Simulation summary

| Crystal | Symmetry | Method | Bulk modulus K [GPa] |
|---|---|---|---|
| Pd$_2$AgAs | Fm$\bar{3}$m, #225 | HISS | 143 |